DFT results

ordered Ge1.5Si1.5N4 in P-6, #174, +1.6% (0001) biaxial strain, out-of-plane dimension fixed; PBEsol; mean nearest-neighbor separation 1.783 Å; minimum distance from Si to its nearest neighbors 1.756 Å; d_max from Si to its first coordination shell 1.769 Å